C8H4O4Sn (10-1) (C2), O termination above HO by r²SCAN+rVV10 -> mean tensile surface stress (τ11 + τ22)/2 0.0 N/m